Computed values

self-standing TiO2(210) film of 5 cationic layers derived from the bulk brookite structure, pristine surface, indexed using lattice parameters 9.2, 5.4 and 5.1 Å
functional: r2SCAN+rVV10
remark: not checked against measurements; these methods wrongly put other TiO2 phases below rutile
energy relative to bulk rutile (P42/mnm): 239.5 meV per cation
E_rel of the parent bulk (ref. bulk rutile, P42/mnm): -15.8 meV per cation